How well do first-principles methods describe CsCl-type TlCl?

Static dielectric constant. Experiment gives 31.9 (table mostly at 300 K). Calculations give 43.8 with LDA, 62.7 with r²SCANh, 39.2 with r²SCAN+rVV10, 54.3 with r²SCAN+D4, 65.8 with HSEsol, 61.2 with r²SCAN and 57.7 with GGA-PBEsol.

LO phonon. In the lab it is 158 cm⁻¹ (infrared reflectivity oscillator fit) and 159 cm⁻¹. Calculations give 169 cm⁻¹ with r²SCAN+rVV10, 163 cm⁻¹ with r²SCANh, 137 cm⁻¹ with revPBE, 160 cm⁻¹ with GGA-PBEsol, 155 cm⁻¹ with HSE, 134 cm⁻¹ with RPBE, 161 cm⁻¹ with r²SCAN, 136 cm⁻¹ with BLYP, 168 cm⁻¹ with LDA, 163 cm⁻¹ with r²SCAN+D4, 165 cm⁻¹ with HSEsol, 165 cm⁻¹ with r²SCAN0, 147 cm⁻¹ with GGA-PBE and 157 cm⁻¹ with PBE0.

Shear modulus. In the lab it is 9.3 GPa. Calculations give 10.81 GPa with PET-MAD-S 1.6 (machine-learned potential), 10.93 GPa with PET-OMAD-S (machine-learned potential), 11.2 GPa with r²SCAN, 8.47 GPa with HSE, 11.5 GPa with rev-vdW-DF2, 13 GPa with r²SCAN+rVV10, 12.4 GPa with revTPSS, 11 GPa with SCAN, 4.32 GPa with BLYP, 5.54 GPa with B3LYP, 11.7 GPa with GGA-PBEsol, 7.77 GPa with GGA-PBE, 8.87 GPa with PBE0 and 14 GPa with LDA.

C11. In the lab it is 40.1 GPa (single crystal) and 40.3 GPa (single crystal). Calculations give 40 GPa with GGA-PBE, 46.2 GPa with MS2, 47.7 GPa with vdW-DF-cx, 42.4 GPa with AM05, 51.1 GPa with r²SCAN+rVV10, 55.1 GPa with LDA, 41.8 GPa with HSE, 42.6 GPa with PBE0, 47.1 GPa with optB86b-vdW, 47.5 GPa with LAK, 47.2 GPa with r²SCAN, 33.9 GPa with revPBE, 47.7 GPa with GGA-PBEsol and 35.6 GPa with BLYP.

Band gap. Experiment gives 3.25 eV (CsCl structure, 4.2 K, indirect, X6+ to R6-) and 3.2 eV (cubic). Calculations give 1.79 eV with GGA-PBEsol, 3.58 eV with PBE0, 3.03 eV with mBJ, on the r²SCAN+rVV10 structure, 2.07 eV with RPBE, 3.20 eV with B3PW91, 2.19 eV with GGA-PBE, 3.92 eV with QSGW with the vertex, 2.73 eV with HSE, 3.21 eV with GW (G0W0 from PBE), 2.03 eV with revTPSS, 2.03 eV with rev-vdW-DF2, 3.00 eV with HISS, on the r²SCAN+rVV10 structure, 2.51 eV with r²SCAN and 3.37 eV with PBE0, on the r²SCAN+rVV10 structure.

C44. In the lab it is 7.84 GPa (cubic, single crystal, 298 K), 7.6 GPa (single crystal) and 7.69 GPa (cubic, single crystal, 298 K). Calculations give 10.3 GPa with rVV10, 10.7 GPa with GGA-PBEsol, 5.9 GPa with HSE, 1.6 GPa with BLYP, 9.5 GPa with r²SCANh, 5.3 GPa with GGA-PBE, 5.8 GPa with vdW-DF2, 9.5 GPa with r²SCAN, 14.6 GPa with LDA, 11.8 GPa with revTPSS, 12.6 GPa with r²SCAN+rVV10, 7.4 GPa with AM05, 6.4 GPa with PBE0 and 10.1 GPa with HSEsol.